Simulation summary

compound	space group	system	functional	calculated bandgap energy [eV]	lab value
ScAuAg	P4/nmm	(100) surface, 7.0 Å film	DFT (PBEsol)	0.00	-
rock salt neptunium antimonide	-	-	hybrid DFT (HSE06)	0.00	-
Zr4ZnGaC2	P-6m2	(11-20) surface, 6.6 Å film	EV93	0.00	-
ZrSnS₄	-	sheet	HSE12s	1.22	-
orthorhombic Ni₃Pt₄In	No. 47	-	hybrid DFT (HSE06)	0.00	-
Pt4Cu5Al	P-1	(001) surface, 11.5 Å film	r2SCAN+SOC	0.00	-
Te2As2Se	R-3m	sheet, 1 layer	HSE06+D3	1.19	bulk Te2As2Se (amorphous): optical gap 1.2 eV (absorption gap extrapolated to 0 K)
orthorhombic CaBiO₂I	No. 63	(110) slab, thickness t = 20.9 Å	hybrid DFT (HSE06)	3.94	-